First-principles data

r2SCAN molecular dynamics gives one impact of a neutral 35 eV Ar atom on Si(100)-2×1 fully covered by F-Si-Si-F dimers (incident along the normal, on a line that passes 1.31 Å from Si 2.5 Å below the top and 0.63 Å from Si 3.9 Å below the top, slab at 0 K, depths below the host's highest atom, negative above it) (remark: one trajectory, not a mean) an instantaneous separation r between the projectile and its nearest neighbour at 1 fs of 3.23 Å, an instantaneous separation r between the projectile and its nearest neighbour at 6 fs of 2.77 Å, an instantaneous separation r between the projectile and its nearest neighbour at 11 fs of 2.40 Å, an instantaneous separation r between the projectile and its nearest neighbour at 16.1 fs of 2.18 Å, an instantaneous separation r between the projectile and its nearest neighbour at 21.2 fs of 2.19 Å and an instantaneous separation r between the projectile and its nearest neighbour at 26.3 fs of 2.44 Å. r2SCAN+rVV10//rev-vdW-DF2 predicts that Ru₂Al₃ (space group I4/mmm) has a formation enthalpy at 298 K including harmonic vibrational contributions of -0.751 eV per atom. optB88-vdW//rev-vdW-DF2 predicts that Ru(CH2CHCHCH)(PhEt) adsorbed on Ru(10-15) (PhEt: ethylbenzene) (remark: the same calculation in rev-vdW-DF2 missed its lab check) has a formation energy referenced to solid Ru and gas-phase CH₄ and H₂ of 7.74 eV. r2SCAN+rVV10 on rescaled rev-vdW-DF2 geometries predicts that a single B-for-Si substitution 3.5 Å beneath the terminating Ni layer of δ-Ni₂Si(100) (b < a < c setting) (remark: the same calculation in rev-vdW-DF2 missed its lab check on pure metals; the clean slab may be magnetic) has a formation energy of substitutional B at the Si site relative to BH₃(g) − 3/2 H₂(g) and Si(s) of 0.25 eV. RPBE//rev-vdW-DF2 predicts that the reaction CuCl* → Cu* + Cl* on Cu(111) (remark: this method puts whole depositions too far uphill) has an energy change of the surface reaction, each species adsorbed on its own of 0.13 eV. transition-state theory with Eckart tunneling on ωB97M-V//ωB97X-D3(BJ) gives the gas-phase reaction CH3CH2SH + Si(CH3)(OSiH3)3 → CH4 + Si(OSiH3)3(SCH2CH3) (second reactant: a molecular model of a methyl; surface modeled: a low-k organosilicate) (remark: not checked against measurements) a log10 k_HPL at 100 °C (k in cm³/molecule/s) of -48.6, a log10 k_HPL at 200 °C (k in cm³/molecule/s) of -41.9, a log10 k_HPL at 300 °C (k in cm³/molecule/s) of -37.4 and a log10 k_HPL at 400 °C (k in cm³/molecule/s) of -34.2. LAK on r2SCAN geometries predicts that an In atom (bonded to 6 O; 2.44 Å from the defect) at interstitial H (charge +1; as a hydroxyl; nearest metals In at 2.4 Å, In at 2.8 Å, In at 2.8 Å, In at 2.9 Å and Ga at 3.0 Å) in amorphous In-Ga-Zn oxide (In:Ga:Zn = 4:1:1) (remark: such values missed their lab check, which had only other elements; a learned potential made the glass) has a C_Q (e²qQ/h) of ¹¹⁵In of -220 MHz. optB88-vdW//rev-vdW-DF2 gives CoB (cobalt monoboride) (space group Pnma) (remark: not checked against measurements) a formation enthalpy at 298 K including harmonic vibrational contributions of -0.356 eV per atom. rev-vdW-DF2 predicts that the reaction SiBrCl* → SiBr* + Cl* on Si-terminated NbSi2(10-12) has a d_TS(Cl-Si), breaking bond of 2.49 Å, an imaginary frequency of the transition state (magnitude, rigid slab) of 111 1/cm, a q_Bader(ads) at the TS of -0.50 e and a zero-point energy contribution to the forward activation barrier of -0.01 eV. PBEsol (partly with r2SCAN force constants) + T-matrix and Boltzmann transport predicts that Al incorporated on the In sublattice (AlIn) in bixbyite indium oxide (space group Ia-3) (In site with S₆ symmetry, charge state +2, free-carrier scattering neglected, defect concentration 1 × 10²⁰ cm⁻³) (remark: the same calculation in r2SCAN missed its lab check on dopants that give free carriers; the defect's scattering is probably a little low; rough, as an atom is too loosely held to be harmonic) has a lattice thermal conductivity reduction at room temperature of 29 % and an increase in inverse thermal conductivity at room temperature of 32 m K/kW. CCSD(T)//PBE0-D3(BJ) gives the gas-phase reaction GeH3(iPr) → GeH4 + propene (remark: not checked against measurements) a reaction enthalpy at 298 K of 97.6 kJ/mol. ωB97X-D3(BJ) gives gaseous SiI(OMe)2 (name: iododimethoxosilicon) a zero-point energy of 2.366 eV. PBE0-D3(BJ)//ωB97X-D3(BJ) predicts that the gas-phase oxidative addition IrCl(CO)3 + NH3 → IrH(NH2)Cl(CO)3 (remark: the same calculation in ωB97M-V missed its lab check on transition metals' reaction enthalpies) has an enthalpy of reaction at 298 K of 63.0 kJ/mol. PBEsol on HSE06 geometries predicts that the Al-vacancy pair (AlSi–VC) in 4H-silicon carbide (4H polytype, charge -2, spin 1/2, on the hexagonal site of Si and the quasi-cubic site of C, about Cs symmetry, nucleus: Si with 4 C at 1.87 to 1.90 Å, 3.13 Å from the atom with the most spin, mean of 2 alike) (remark: rough, as it's sensitive to the k-mesh; the isotropic part lacks core polarization) has an isotropic part of the ²⁹Si hyperfine tensor of -10.2 MHz and a ²⁹Si anisotropic hyperfine parameter b (with A∥ = a + 2b) of -2.25 MHz. r2SCAN with semicore states gives an O atom (bonded to 4 In at 2.10 to 2.29 Å) in amorphous In-Ga-Zn-O (In:Ga:Zn = 10:1:1) (non-defective cell, melt-quench realization 2) (remark: such values missed their lab check; a learned potential made the glass) an electric quadrupole coupling constant C_Q of the O-17 nucleus of -2.00 MHz. r²SCAN predicts that Sb-doped layered hexagonal AlN (16.7% of cation sites, layers held flat) (cell and ions relaxed to zero stress, single Al₄₀Sb₈N₄₈ SQS cell) (remark: not checked against measurements) has a ΔE vs. wurtzite (B4) of 283.4 meV per formula unit. optB86b-vdW on r2SCAN geometries predicts that interstitial Mn in TiC (space group Fm-3m) (remark: not checked against measurements) has a Mn defect formation energy (reference: elemental bulk Mn) of 6.22 eV. r2SCAN + T-matrix and Boltzmann transport predicts that S incorporated on the N sublattice (SN) in BN (boron nitride) (space group F-43m) (defect charge +1, concentration 1e20 cm⁻³, carrier-phonon scattering not included) (remark: this method missed its lab check on dopants that give free carriers; the defect's scattering is probably a little low) has an average rate of phonon scattering by defects at 3 THz of 0.059 ns⁻¹, an average rate of phonon scattering by defects at 4 THz of 0.20 ns⁻¹, an average rate of phonon scattering by defects at 6 THz of 1.2 ns⁻¹, an average rate of phonon scattering by defects at 8 THz of 5.1 ns⁻¹, an average rate of phonon scattering by defects at 12 THz of 94 ns⁻¹ and an average rate of phonon scattering by defects at 16 THz of 100 ns⁻¹. ωB97M-V/C-PCM//B3LYP-D4 predicts that aqueous-phase scission of the indium–nitrogen bond in InCl₂(H₂O)-NH₂ (a molecular model for InN) by the OH⁻ ion (1 M etchant, +3 explicit H2O, hydrolytic cleavage) (remark: this method missed its lab check; the metal has fewer neighbors than in many solids, so may react far more easily than its film; the metal may hold too few waters; ωB97M-V's barriers on metals are below measured ones) has a Gibbs energy of activation at 25 °C taken as the largest increase from the reactants or any preceding minimum of 43.8 kJ/mol and a log10 of the reaction rate per bond in 1/s from the Eyring equation at 25 °C with 1 M etchant of 5.1. B2GP-PLYP-D3(BJ)//ωB97X-D3(BJ) predicts that the gas-phase electron-impact dissociative ionization SiCl₄ + e⁻ → Cl⁺ + SiCl₃ + 2e⁻ (remark: not checked against measurements) has a thermochemical threshold E_th(0 K) of 17.48 eV. r2SCAN-D4/SMD//B3LYP-D4 predicts that the aqueous oxidation of the Si-Si bond of SiH3-SiH3 (a cluster model of silicon) by H2O2 with NH3 (3 additional explicit water molecules, 1 M preassociated etchant, stepwise oxidation) (remark: this method missed its lab check; the change with temperature is unreliable) has a base-10 logarithm of the per-bond Eyring rate in s⁻¹ at 80 °C and a pre-associated etchant concentration of 1 mol L⁻¹ of 3.4. r²SCAN gives NiAl (nickel monoaluminide) (space group Pm-3m) (under equibiaxial tensile strain in the (110) plane, relaxed along the normal) a biaxial modulus in the linear elastic regime of 362 GPa. ωB97M-V//ωB97X-D3(BJ) gives the gas-phase ion-pair dissociation e⁻ + BCl(AsH₃) → B(AsH₃)⁺ + Cl⁻ + e⁻ (remark: not checked against measurements; the neutral has a lower form) a thermochemical threshold E_th(0 K) of 8.22 eV. harmonic transition-state theory on r2SCAN+rVV10//rev-vdW-DF2 predicts that the reaction H2O* → OH* + H* on Mo(111) (remark: the same calculation in rev-vdW-DF2 missed its lab check on barriers) has a log10(k_f/s⁻¹) at 200 °C of 8.5, a log10(k_f/s⁻¹) at 300 °C of 9.2, a log10(k_f/s⁻¹) at 400 °C of 9.7, a common logarithm of the rate constant of the back reaction in s⁻¹ per site, at 300 °C and unit coverages of -1.5 and a log10 of the reaction probability per incident gas molecule at 300 °C of 0.0. rev-vdW-DF2 predicts that the elementary step Ta(NH₃)I* → Ta(NH₃)* + I* on the N-terminated (10-11) surface of ε-phase TaN (remark: this method puts whole depositions too far uphill) has an energy change of the surface reaction, each species adsorbed on its own of 0.00 eV. r²SCAN gives a Ga atom (neighbours O at 1.79, 1.83, 1.92, 1.99 and 2.12 Å; nearest metal Ga at 2.88 Å; 2.44 Å from the defect) at interstitial H (charge +1; as a hydroxyl; nearest metals Ga at 2.4 Å, In at 2.6 Å, Ga at 2.9 Å, In at 3.0 Å and In at 3.2 Å) in amorphous In-Ga oxide (In:Ga = 1:1) (remark: such values missed their lab check; a learned potential made the glass) a C_Q(⁷¹Ga) of -29.8 MHz and a quadrupolar asymmetry parameter η_Q of 0.18. scalar-relativistic r2SCAN gives an isolated pair of neutral C and Cl atoms (lowest electronic state found, relative to the separate atoms) (remark: not checked against measurements) a pair potential V(r) at r = 0.8 Å of 67.86 eV, a pair potential V(r) at r = 0.9 Å of 37.70 eV, a pair potential V(r) at r = 1 Å of 19.37 eV, a pair potential V(r) at r = 1.1 Å of 8.543 eV, a pair potential V(r) at r = 1.2 Å of 2.282 eV and a pair potential V(r) at r = 1.3 Å of -1.236 eV. r2SCAN+rVV10 gives tetrakis(dimethylamido)hafnium adsorbed on a full inhibitor layer of hexafluoroacetylacetone (enol) (bound by Hhfac + NH2* → C5HO2F6* + NH3; 1.7 per nm²) on a-Si₃N₄ surface bearing 4.3 NH₂ groups and 4.3 NH groups per nm² (1.16 nm² of surface per supercell) (remark: one patch of a glass that a learned potential made; the slab has a lower form) a d_min(H_molecule–F_inhibitor) of 2.47 Å, a vertical distance of the precursor's Hf above the undisturbed layer's highest heavy atom of 1.3 Å and a Bader charge of the adsorbate of 0.09 e. HSE predicts that the Fe-vacancy pair (FeGa–VGa) in wurtzite gallium nitride (space group P6₃mc) (charge -2, spin 3, about C1 symmetry, nucleus: N with 1 Fe at 1.84 Å and 2 Ga at 1.86 to 1.87 Å, 1.84 Å from the atom with the most spin) has a smallest-magnitude principal value of the ¹⁴N hyperfine tensor of 3.85 MHz, a principal component of A(¹⁴N) with the second-largest magnitude of 5.66 MHz, a largest-magnitude principal value of the ¹⁴N hyperfine tensor of 8.38 MHz and a core contribution to A_iso(¹⁴N) of -2.79 MHz. LAK on r2SCAN geometries predicts that a Zn atom (bonded to 4 O; 2.89 Å from the defect) at an O vacancy (charge +2; the missing O was bonded to 1 In, 1 Ga and 1 Zn; nearest metals In at 2.8 Å, Zn at 2.9 Å, Ga at 3.1 Å, In at 3.3 Å and Ga at 3.5 Å) in amorphous In-Ga-Zn oxide (In:Ga:Zn = 2:3:1) (remark: such values missed their lab check; a learned potential made the glass; includes a lasting rearrangement of the glass) has a ⁶⁷Zn quadrupolar coupling constant C_Q of 32.9 MHz. binary-encounter-Bethe (BEB) theory on Hartree-Fock orbitals with an ωB97M-V threshold gives gaseous Hf(SH) (name: (sulfanyl)hafnium) (remark: not checked against measurements; its ionization threshold is unsure; Hartree-Fock's electronic state may differ from DFT's) a total EI cross section (50 eV) of 10.3 Å², a total EI cross section (70 eV) of 9.98 Å², a total EI cross section (100 eV) of 9.10 Å², a total EI cross section (200 eV) of 6.66 Å², a total EI cross section (500 eV) of 3.70 Å² and a total EI cross section (1000 eV) of 2.20 Å². r²SCAN gives Nb occupying the Al site at the (110) glide plane, sheared to the top of the [001] slip barrier, in RuAl (ruthenium aluminide) (space group Pm-3m) (remark: not checked against measurements; the reference site may not be converged; this method probably overstates the magnetism; the straight path's top, though a path that relaxes sideways is lower) an E_seg at the site nearest the fault plane, negative for binding of 0.853 eV and a ΔE_seg (most favorable site near the fault, negative = segregation favored) of -0.008 eV.